Computed values

We ran PET-MAD-S 1.6 (machine-learned potential) on a sheet of InGaSSe and found that its mean 2D Young's modulus is 61.89 N/m.